Computed values

AgRbS$_{4}$Sc$_{2}$ (#187); WC; volume 21.1 Å³/atom
V3Mo2 (R-3m), -2.25% uniaxial strain along [0001], other dimensions held; PBEsol; lowest optical phonon at the zone centre (negative if imaginary) 216.2 cm⁻¹
Cd6S5Se (C222); PET-OMat-S+D3(BJ) (machine-learned potential); lowest optical phonon at the zone centre (negative if imaginary) 43.95 cm⁻¹; mean lattice thermal conductivity at 300 K 7.301 W/(m K); mean lattice thermal conductivity at 300 K with a single isotope of each element 7.486 W/(m K)
Hf$_{2}$Rh$_{3}$Sc (#123); PBEsol (remark: without LO-TO splitting); highest zone-center phonon 239 cm-1